First-principles data

compound & space group & system & method & remark & highest optical phonon frequency at Γ [cm-1] \\
\hline
Al4NP2As & P-4m2 & - & DFT (PBEsol) & without LO-TO splitting & 503 \\
BaCaGe4Se10 & P1, triclinic & - & r2SCAN meta-GGA & without LO-TO splitting & 316 \\
VTi3C4 & I4/mmm, tetragonal & - & HSE06 hybrid DFT & without LO-TO splitting & 711 \\
Na2LiTaS4 & P-42m, tetragonal & ε_[100] = +1%, uniaxial & HSE06 hybrid DFT & without LO-TO splitting & 444 \\